Computed values

| crystal | method | E_rel (referenced to the quartz form) [kJ/mol per T] |
|---|---|---|
| ATO-type SiO2 at 330 K and 8 bar | PBE-D3(BJ) | 8.5 |
| AlPO₄ with the CAN topology at 360 K and 3.7 bar | PBE-D3(BJ) | 10.4 |
| BPO₄ GME framework at T = 310 K and p = 6 bar | PBE-D3(BJ) | 11.3 |
| MFS polymorph of GeO₂ at a temperature of 320 K and a pressure of 6 bar | PBE-D3(BJ) | 16.5 |
| GaPO₄ in the laumontite (LAU) framework at 1 bar and 202 K | PBE-D3(BJ) | 11.9 |